First-principles data

amorphous Al₂O₃ surface at a coverage of 7.2 OH per nm², surface O atom (bonded to Al, and to Si of the adsorbate; accepting an H bond from O; 0.4 Å below the adsorbate-free surface's top heavy atom) beside reacted SiMe3Cl (split into C3H9Si (on O) and Cl (with no bond to the surface)), coverage 0.90 per nm² by PBEsol ΔSCF on r²SCAN+rVV10 geometries (remark: its lab check passed, but had no case like this; one small patch, and a learned potential made the glass; the surface is metastable, as it has a lower form; other products may be lower) → O 1s XPS peak position on a binding-energy scale zeroed at the adsorbate-free surface's vacuum level and calibrated with one measured line 536.08 eV, oxygen 1s core-electron binding energy shift (ΔCEBE) from the same level in the substrate 0.04 eV
α-cristobalite SiO₂(101) slab with single (Q3) silanols at a coverage of 4.9 nm⁻², O atom (in C6H17HfN2O2; bonded to H, O and Hf; donating an H bond to O) of the adsorbed product of the step O-Hf(NEtMe)3* + H2O2 → O-Hf(NEtMe)2(OOH)* + HNEtMe (earlier: Hf(NEtMe)4 binds at O-H and loses NEtMe as HNEtMe), coverage 0.61 per nm² by PBEsol ΔSCF on r²SCAN+rVV10 geometries (remark: its lab check passed, but had no case like this; the product may have lower forms; less sure, as electrons probably drifted into a level that the hole pulls down) → O 1s XPS peak position on a binding-energy scale zeroed at the adsorbate-free surface's vacuum level and calibrated with one measured line 538.91 eV, oxygen 1s core-electron binding energy shift (ΔCEBE) from the same level in the substrate 0.96 eV
hydroxylated monoclinic HfO₂(-111) surface (2.3 terminal OH/nm², 2.3 bridging OH/nm²), surface O atom (bonded to 3 Hf, and to Hf of the adsorbate; 1.3 Å below the adsorbate-free surface's top heavy atom) beside reacted HfI4 (split into HfI3 (on Hf and O) and I (on Hf)), coverage 0.76 per nm² by PBEsol ΔSCF on r²SCAN+rVV10 geometries (remark: its lab check passed, but had no case like this; other products may be lower) → O 1s XPS peak position on a binding-energy scale zeroed at the adsorbate-free surface's vacuum level and calibrated with one measured line 535.55 eV, oxygen 1s core-electron binding energy shift (ΔCEBE) from the same level in the substrate 0.20 eV
amorphous InGaZnO₄ surface at a coverage of 6.9 OH per nm², surface O atom (bonded to Cl of the adsorbate; accepting an H bond from O; 1.5 Å above the adsorbate-free surface's top heavy atom) beside reacted ClF3 (split into ClF2O (with O from the slab, on In) and F (on In)), coverage 0.86 per nm² by HSE06 ΔSCF on r²SCAN+rVV10 geometries (remark: its lab check passed, but had no case like this; one small patch, and a learned potential made the glass; the surface is metastable, as it has a lower form; other products may be lower; less sure, as electrons probably drifted into a level that the hole pulls down) → O 1s XPS peak position on a binding-energy scale zeroed at the adsorbate-free surface's vacuum level and calibrated with one measured line 537.40 eV, oxygen 1s core-electron binding energy shift (ΔCEBE) from the same level in the substrate 2.86 eV